Computed values

| formula | space group | system | method | remark | computed smallest direct gap [eV] |
|---|---|---|---|---|---|
| Pt1 S2 Se2 Ti1 | P3m1 | constrained to the SnPtS2Se2 lattice | optB88-vdW | doubtful: the gap is so narrow that the bands may be crossed or inverted | 0.030 |
| ordered Ge0.9Si0.1 | I-4m2 | +2.25% [100]/[001] shear strain | r2SCANh | doubtful: the step to a band edge, which was taken from another method's bands, may not hold here | 0.935 |